rhombohedral Ba3LaY3O9 (R3, #146) by HSE06 (remark: doubtful: it includes the strain energy of another functional's geometry) → E_mix (ref. Ba3Y4O9 and Ba3La4O9, both R3) 3.547 meV atom⁻¹